[PET-MAD-S 1.6+D3(BJ) (machine-learned potential)] orthorhombic Cu₂WS₂Se₂ (space group Cmm2): E_f = -0.46 eV atom⁻¹